First-principles data

DFT (r2SCAN) gives SrSnSe2 [R-3m] a ρ_calc of 5.12 g cm⁻³, an E_compound − E_competing phases of 74 meV per atom and a cohesive energy per atom of 3.87 eV atom⁻¹. DFT (r2SCAN) gives TmPdGa2 [Cmcm] a ρ_calc of 9.69 g cm⁻³, an E_compound − E_competing phases of -37 meV per atom and an electronic density of states at the Fermi level N(E_F) of 0.35 per eV per atom. DFT (r2SCAN) gives Pt8Zn3Si5 [Pm, no. 6] a ρ_calc of 12.98 g cm⁻³, a cohesive energy per atom of 5.23 eV atom⁻¹ and an electronic density of states at the Fermi level N(E_F) of 0.297 per eV per atom. DFT (r2SCAN) predicts that FeWN2 [P63/mmc, no. 194] has a ρ_calc of 11.35 g cm⁻³, an E_compound − E_competing phases of 78 meV per atom, a cohesive energy per atom of 5.88 eV atom⁻¹ and an electronic density of states at the Fermi level N(E_F) of 0.22 per eV per atom. DFT (r2SCAN) predicts that W2CuGaAl4 [P2221, no. 17] has a ρ_calc of 8.76 g cm⁻³, an E_compound − E_competing phases of 22 meV per atom, a cohesive energy per atom of 4.79 eV atom⁻¹ and an electronic density of states at the Fermi level N(E_F) of 0.09 per eV per atom. DFT (r2SCAN) gives Pt5SiSb [P4/mmm, no. 123] a ρ_calc of 16.55 g cm⁻³, a cohesive energy per atom of 5.53 eV atom⁻¹ and an electronic density of states at the Fermi level N(E_F) of 0.43 per eV per atom. r²SCAN+rVV10 predicts that K2CdGeSe4 [Pca21, no. 29] has a ρ_calc of 4.09 g cm⁻³, an E_compound − E_competing phases of 38 meV per atom and a cohesive energy per atom of 3.18 eV atom⁻¹. DFT (r2SCAN) gives La4Be5B11O27F [P1, no. 1] a ρ_calc of 4.74 g cm⁻³, an E_compound − E_competing phases of -4 meV per atom and a cohesive energy per atom of 6.79 eV atom⁻¹. DFT (r2SCAN) predicts that Be3SiAs2Se2 [P-4m2] has a ρ_calc of 4.17 g cm⁻³, an E_compound − E_competing phases of 10 meV per atom and a cohesive energy per atom of 3.96 eV atom⁻¹. DFT (r2SCAN) gives TiNi3H [Pm-3m] a ρ_calc of 7.72 g cm⁻³, an E_compound − E_competing phases of 156 meV per atom, a cohesive energy per atom of 4.41 eV atom⁻¹ and an electronic density of states at the Fermi level N(E_F) of 1.20 per eV per atom. r²SCAN+rVV10 predicts that Ir4Bi3Sb2S3 [R3] has a ρ_calc of 11.90 g cm⁻³, an E_compound − E_competing phases of 98 meV per atom, a cohesive energy per atom of 4.71 eV atom⁻¹ and an electronic density of states at the Fermi level N(E_F) of 0.43 per eV per atom. DFT (r2SCAN) gives Ti2B2C [R-3m, no. 166] a ρ_calc of 4.68 g cm⁻³, an E_compound − E_competing phases of 9 meV per atom, a cohesive energy per atom of 6.93 eV atom⁻¹ and an electronic density of states at the Fermi level N(E_F) of 0.10 per eV per atom. DFT (r2SCAN) gives SrMg3Ga2 [P6/mmm] a ρ_calc of 3.43 g cm⁻³, an E_compound − E_competing phases of 94 meV per atom, a cohesive energy per atom of 2.33 eV atom⁻¹ and an electronic density of states at the Fermi level N(E_F) of 0.39 per eV per atom. DFT-PBEsol predicts that Zr3NiAl2N [Fd-3m, no. 227] has a ρ_calc of 6.25 g cm⁻³, an E_compound − E_competing phases of -55 meV per atom and an electronic density of states at the Fermi level N(E_F) of 0.43 per eV per atom. DFT (r2SCAN) predicts that Mg3VS4 [Pm-3m, no. 221] has a ρ_calc of 3.02 g cm⁻³, an E_compound − E_competing phases of 35 meV per atom and a cohesive energy per atom of 4.25 eV atom⁻¹. When BaZrO3 (Pm-3m) is measured, the density is 6.26 g/cm³ (cubic, theoretical density). r²SCAN+rVV10 predicts that cubic BaZrO3 [Pm-3m, no. 221] has a ρ_calc of 6.23 g cm⁻³, an E_compound − E_competing phases of -54 meV per atom and a cohesive energy per atom of 7.02 eV atom⁻¹. DFT (r2SCAN) predicts that TiTaB2 [Amm2, no. 38] has a ρ_calc of 9.56 g cm⁻³, an E_compound − E_competing phases of -10 meV per atom, a cohesive energy per atom of 7.17 eV atom⁻¹ and an electronic density of states at the Fermi level N(E_F) of 0.36 per eV per atom. DFT (r2SCAN) predicts that NaCuAl2Te4 [I-4, no. 82] has a ρ_calc of 4.42 g cm⁻³, an E_compound − E_competing phases of 55 meV per atom and a cohesive energy per atom of 3.23 eV atom⁻¹. r²SCAN+rVV10 gives CdZn(CN2)2 [I212121, no. 24] a ρ_calc of 3.68 g cm⁻³, an E_compound − E_competing phases of 41 meV per atom and a cohesive energy per atom of 4.77 eV atom⁻¹. DFT (r2SCAN) predicts that W3MoAl4B4 [Imm2] has a ρ_calc of 9.58 g cm⁻³, an E_compound − E_competing phases of 6 meV per atom, a cohesive energy per atom of 6.08 eV atom⁻¹ and an electronic density of states at the Fermi level N(E_F) of 0.19 per eV per atom. DFT (r2SCAN) predicts that LaRu2Si2 [I4/mmm, no. 139] has a ρ_calc of 7.38 g cm⁻³, an E_compound − E_competing phases of -106 meV per atom, a cohesive energy per atom of 6.12 eV atom⁻¹ and an electronic density of states at the Fermi level N(E_F) of 0.37 per eV per atom. DFT (r2SCAN) predicts that BaPd2CdSn [P4/nmm, no. 129] has a ρ_calc of 7.86 g cm⁻³, an E_compound − E_competing phases of 111 meV per atom, a cohesive energy per atom of 3.49 eV atom⁻¹ and an electronic density of states at the Fermi level N(E_F) of 0.39 per eV per atom. DFT (r2SCAN) gives Cs2NaFeF6 [Fm-3m, no. 225] a ρ_calc of 4.60 g cm⁻³, an E_compound − E_competing phases of -30 meV per atom and a cohesive energy per atom of 4.18 eV atom⁻¹. DFT (r2SCAN) gives Cu4Sn11Te13 [P-3m1, no. 164] a ρ_calc of 6.49 g cm⁻³ and a cohesive energy per atom of 3.07 eV atom⁻¹. DFT-PBEsol predicts that VWFeCoSi2 [Pmc21, no. 26] has a ρ_calc of 9.35 g cm⁻³, an E_compound − E_competing phases of 36 meV per atom and an electronic density of states at the Fermi level N(E_F) of 0.37 per eV per atom. DFT (r2SCAN) predicts that TlBa3In2O3 [Pmma, no. 51] has a ρ_calc of 6.96 g cm⁻³, an E_compound − E_competing phases of 101 meV per atom, a cohesive energy per atom of 4.15 eV atom⁻¹ and an electronic density of states at the Fermi level N(E_F) of 0.14 per eV per atom. DFT (r2SCAN) predicts that In6TeO12 [R-3, no. 148] has a ρ_calc of 7.16 g cm⁻³, an E_compound − E_competing phases of 4 meV per atom and a cohesive energy per atom of 4.39 eV atom⁻¹. r²SCAN+rVV10 predicts that Ru2ZrGe [Fm-3m, no. 225] has a ρ_calc of 10.07 g cm⁻³, an E_compound − E_competing phases of -22 meV per atom and a cohesive energy per atom of 6.53 eV atom⁻¹. r²SCAN+rVV10 gives Nb2MoO8 [Cm, no. 8] a ρ_calc of 5.17 g cm⁻³, an E_compound − E_competing phases of 49 meV per atom and a cohesive energy per atom of 6.43 eV atom⁻¹. DFT (r2SCAN) gives Ta2MoN3 [P-62m, no. 189] a ρ_calc of 13.10 g cm⁻³, a cohesive energy per atom of 7.01 eV atom⁻¹ and an electronic density of states at the Fermi level N(E_F) of 0.465 per eV per atom. r²SCAN+U gives Sr3LaCuMn2O9 [Cm, no. 8] a ρ_calc of 5.80 g cm⁻³ and an electronic density of states at the Fermi level N(E_F) of 0.073 per eV per atom. DFT (r2SCAN) gives Pb3Ti4SnW4O24 [P1, no. 1] a ρ_calc of 7.62 g cm⁻³, an E_compound − E_competing phases of 27 meV per atom and a cohesive energy per atom of 6.09 eV atom⁻¹.